Calculations on a surface Ir atom (bonded to 9 Ir, and to Cl of the adsorbate; 1.2 Å below the adsorbate-free surface's top heavy atom; one of 3 alike) beside reacted SiMeCl3 (split into CH3Cl2Si (on Ir and O) and Cl (on Ir)) on Ir(111) slab with a p(2×2) array of O adatoms in threefold fcc positions (¼ monolayer) (areal coverage of 0.98 per square nanometer) with PBEsol ΔSCF on r2SCAN+rVV10 geometries (remark: its lab check passed, but had no case like this; other products may be lower) yield an Ir 4f7/2 binding energy (referenced to the Fermi level, calibrated to one measured line) of 60.45 eV and an Ir 4f7/2 binding energy shift relative to the substrate peak of -0.36 eV.